Calculated properties

Calculations on a nanosheet of CdTiBr5Cl with DFT-PBE (remark: doubtful: the cell and its end members may not have kept one structure) yield a mixing energy relative to isostructural CdTiCl6 and CdTiBr6 sheets of -1.309 meV per atom.